{"compound": "4H-SiC", "space_group": "#186", "system": "Ti dopant on a Si site paired with an interstitial O atom, 4H polytype, charge -1, spin 1/2, on the quasi-cubic site of Si, about Cs symmetry, nucleus: Si with 4 C at 1.84 to 1.91 Å, 2.97 Å from the atom with the most spin, mean of 2 alike", "method": "PBEsol on HSE06 geometries", "remark": "this charge is never the stable one; sensitive to the k-mesh; rough, as it's sensitive to the k-mesh; the isotropic part lacks core polarization", "isotropic ²⁹Si hyperfine coupling a [MHz]": -8.95, "axial ²⁹Si hyperfine coupling b (A∥ = a + 2b) [MHz]": -1.96}
{"compound": "diamond cubic Si", "space_group": "Fd-3m", "system": "Ga on Si's site next to interstitial Co, charge 0, spin 1, about C3v symmetry, nucleus: Si with 4 Si at 2.35 to 2.36 Å, 4.49 Å from the atom with the most spin, mean of 6 alike", "method": "DD-PBE0 on HSE06 geometries", "remark": "the isotropic part lacks core polarization", "isotropic ²⁹Si hyperfine coupling a [MHz]": -5.31, "axial ²⁹Si hyperfine coupling b (A∥ = a + 2b) [MHz]": -0.75}